DFT results

crystal & space group & theory & softest optical mode frequency at q = 0 (negative if unstable) [cm-1] \\
\hline
rhombohedral Au2 I1 O3 & R-3m & SevenNet-0 (machine-learned potential) & -127.5 \\